According to GGA-PBEsol, Heusler AlPd2Zr has a lowest optical-branch frequency at the BZ center (negative for an imaginary mode) of 69.95 cm-1.